Q: What does evGW0@PBEsol give for Ag₄Cl₂IBr (#42)?
A: The calculated bandgap energy is 2.12 eV.

Task: estimate the PET-OMat-S (machine-learned potential) result for Al4B3N6P (R3m).
Answer: elastic stiffness constant C44 79.13 GPa, Poisson's ratio (Voigt–Reuss–Hill average) 0.308, longitudinal wave velocity of the polycrystalline aggregate 10.12 km s⁻¹, polycrystalline shear wave velocity 5.331 km s⁻¹ and Debye characteristic temperature from elastic data 836.8 K